## CuAlGe₂S₆ [No. 15]
HSE06 results
calculated smallest direct gap: 2.43 eV
calculated band gap in the presence of spin-orbit coupling: 2.43 eV

## Tl₂AgMnCl₆ [No. 87]
r²SCAN+U+rVV10 results
average atomic basin volume of thallium from Bader analysis: 30.5 Å³
average atomic basin volume of silver from Bader analysis: 16.4 Å³
average atomic basin volume of manganese from Bader analysis: 9.9 Å³
average atomic basin volume of chlorine from Bader analysis: 26.8 Å³